Simulation summary

Ge2SnSe2Te (Imm2), [001]–[100] shear strain: +1.5% by rev-vdW-DF2 -> energy difference ΔE with respect to the unstrained lattice 0.576 meV atom⁻¹, τ 0.485 GPa
ScGa2AlO6 (R3), -3% biaxial strain in the (0001) plane, other dimensions held by PBEsol -> energy difference ΔE with respect to the unstrained lattice 33.87 meV atom⁻¹, average in-plane stress (tensile positive) -19.01 GPa
Ga7P4As2Sb (R3m), -1.5% strain applied along the [0001] axis by PET-OMAD-S+D3(BJ) (machine-learned potential) -> energy difference ΔE with respect to the unstrained lattice 1.855 meV atom⁻¹, σ (uniaxial, tension positive) -1.904 GPa
K4PbI6 (Pbam), +1% strain applied along the [001] axis by SevenNet-l3i5 (machine-learned potential) -> energy difference ΔE with respect to the unstrained lattice 0.248 meV atom⁻¹, σ (uniaxial, tension positive) 0.167 GPa
cubic STO (Pm-3m), (001) biaxial strain, ε = +1% by PBE -> energy difference ΔE with respect to the unstrained lattice 2.374 meV atom⁻¹, average in-plane stress (tensile positive) 3.314 GPa
ordered Ga0.25Al0.75N (P3m1), -1.6% strain applied along the [0001] axis by PBEsol -> energy difference ΔE with respect to the unstrained lattice 2.814 meV atom⁻¹, σ (uniaxial, tension positive) -5.096 GPa
cubic CsSnI3 (Pm-3m), -0.8% biaxial strain in the (111) plane by PBEsol (remark: doubtful) -> energy difference ΔE with respect to the unstrained lattice 0.396 meV atom⁻¹
VMnAg5 (Cm), [010]–[001] shear strain: +3.38% by PET-OMat-S (machine-learned potential) (remark: not the ground state) -> energy difference ΔE with respect to the unstrained lattice 3.424 meV atom⁻¹, τ 1.894 GPa
SbFeO3 (R3m), uniaxial strain ∥ [1-100]: +4.5%, transverse dimensions constant by PET-OMat-S (machine-learned potential) -> energy difference ΔE with respect to the unstrained lattice 14.50 meV atom⁻¹, σ (uniaxial, tension positive) 7.158 GPa
SnGeO2 (P4/nmm), +3% biaxial strain in the (001) plane, other dimensions held by r²SCAN+rVV10 -> energy difference ΔE with respect to the unstrained lattice 17.89 meV atom⁻¹, average in-plane stress (tensile positive) 6.125 GPa
ordered In0.75Ga0.25P (Cm), (100) biaxial strain, ε = +0.5% by PET-MAD-S 1.6 (machine-learned potential) -> energy difference ΔE with respect to the unstrained lattice 0.598 meV atom⁻¹, average in-plane stress (tensile positive) 0.756 GPa
Si2GeSn (Cm), +0.5% uniaxial strain along [100] by GFN1-xTB (tight binding) -> energy difference ΔE with respect to the unstrained lattice 0.161 meV atom⁻¹, σ (uniaxial, tension positive) 0.318 GPa
HfNbTi2Si4 (Pmmm), (100) biaxial strain, ε = -1.6% by PET-OMat-S (machine-learned potential) -> energy difference ΔE with respect to the unstrained lattice 4.063 meV atom⁻¹, average in-plane stress (tensile positive) -2.629 GPa
TlInSeTe (Ima2), (010) biaxial strain, ε = -1% by PBEsol -> energy difference ΔE with respect to the unstrained lattice 1.296 meV atom⁻¹, average in-plane stress (tensile positive) -0.602 GPa
stannite-type Cu2ZnGeTe4, (001) biaxial strain, ε = +2.4% by LDA -> energy difference ΔE with respect to the unstrained lattice 6.189 meV atom⁻¹, average in-plane stress (tensile positive) 1.603 GPa
B2 ScAl (Pm-3m), -0.5% biaxial strain in the (001) plane by MACE-MPA-0 (machine-learned potential) -> energy difference ΔE with respect to the unstrained lattice 0.354 meV atom⁻¹, average in-plane stress (tensile positive) -0.575 GPa
SnGeSi2O8 (P1), +0.5% biaxial strain in the (001) plane by PET-MAD-S 1.6 (machine-learned potential) -> energy difference ΔE with respect to the unstrained lattice 0.081 meV atom⁻¹, average in-plane stress (tensile positive) 0.172 GPa
ordered Si0.5Ge0.5 (R-3m), (0001) biaxial strain, ε = +0.75% by optB88-vdW -> energy difference ΔE with respect to the unstrained lattice 1.356 meV atom⁻¹, average in-plane stress (tensile positive) 1.292 GPa
LaYN2 (C2/m), +2.25% shear strain between [010] and [001] by PBEsol -> energy difference ΔE with respect to the unstrained lattice 2.373 meV atom⁻¹, τ 2.070 GPa
Ba2TiSnO6 (P4/mmm), (001) biaxial strain, ε = -1.5% by PBE -> energy difference ΔE with respect to the unstrained lattice 6.282 meV atom⁻¹, average in-plane stress (tensile positive) -4.755 GPa
GeBi4Te7 (P-3m1), +3.6% strain applied along the [11-20] axis by rev-vdW-DF2 -> energy difference ΔE with respect to the unstrained lattice 6.278 meV atom⁻¹, σ (uniaxial, tension positive) 1.684 GPa
ordered SrHf0.5Zr0.5N2 (C2/m), +3% strain applied along the [100] axis by PBEsol -> energy difference ΔE with respect to the unstrained lattice 12.20 meV atom⁻¹, σ (uniaxial, tension positive) 9.305 GPa
3C-silicon carbide (F-43m), (111) biaxial strain, ε = -1% by PBEsol -> energy difference ΔE with respect to the unstrained lattice 3.960 meV atom⁻¹, average in-plane stress (tensile positive) -6.172 GPa
PbSi7C8 (R3m), (0001) biaxial strain, ε = -1% by PET-OMat-S (machine-learned potential) -> energy difference ΔE with respect to the unstrained lattice 3.466 meV atom⁻¹, average in-plane stress (tensile positive) -4.944 GPa
α-lithium nitride, (10-10) biaxial strain, ε = -1.5% by PET-MAD-S 1.6 (machine-learned potential) -> energy difference ΔE with respect to the unstrained lattice 2.060 meV atom⁻¹, average in-plane stress (tensile positive) -1.971 GPa
ordered Hf0.25Zr0.25Ti0.5Si (Pm), (010) biaxial strain, ε = +2% by SevenNet-l3i5 (machine-learned potential) -> energy difference ΔE with respect to the unstrained lattice 8.562 meV atom⁻¹, average in-plane stress (tensile positive) 4.064 GPa
As4P3Br3, sheet, -2.4% uniaxial strain along a shortest lattice vector by PBE -> energy difference ΔE with respect to the unstrained lattice 4.188 meV atom⁻¹, uniaxial stress (tension positive) -1.224 N/m
CuBiOTe (P4/nmm), (001) biaxial strain, ε = -1% by MACE-MPA-0 (machine-learned potential) -> energy difference ΔE with respect to the unstrained lattice 1.477 meV atom⁻¹, average in-plane stress (tensile positive) -1.205 GPa
TiSn2S3Se3 (P3m1), (0001) biaxial strain, ε = -1.5% by PET-OMat-S+D3(BJ) (machine-learned potential) -> energy difference ΔE with respect to the unstrained lattice 4.195 meV atom⁻¹, average in-plane stress (tensile positive) -2.018 GPa
InSbSeTe2, ultrathin sheet, -0.5% in-plane biaxial strain by PBE -> energy difference ΔE with respect to the unstrained lattice 0.556 meV atom⁻¹, mean normal membrane stress (tension positive) -0.399 N/m
TlSbPBr (R3m), -0.8% biaxial strain in the (0001) plane by PET-OMAD-S (machine-learned potential) -> energy difference ΔE with respect to the unstrained lattice 0.430 meV atom⁻¹, average in-plane stress (tensile positive) -0.315 GPa
Ta2WMoAl12 (Pmmm), +3% shear strain between [001] and [010] by PET-OMAD-S (machine-learned potential) -> energy difference ΔE with respect to the unstrained lattice 3.826 meV atom⁻¹, τ 2.659 GPa